Computed values

a-InGaZnO$_4$ model prepared by cooling at 3 K/ps, Ga atom (neighbours O at 1.81, 1.85, 1.87 and 1.87 Å; nearest metal Zn at 2.80 Å; 2.29 Å from the defect) at an O vacancy (charge +2; the missing O was bonded to 2 In, 1 Ga and 1 Zn; nearest metals In at 2.0 Å, Zn at 2.1 Å, Ga at 2.3 Å, In at 2.8 Å and In at 2.8 Å) by r2SCAN ΔSCF (remark: not checked against measurements; a learned potential made the glass; includes a lasting rearrangement of the glass; without the cell's charged background, about 0.2 eV higher per unit of positive charge) => Ga 2p core-level shift (CLS) from the mean Ga binding energy in the pristine film 0.00 eV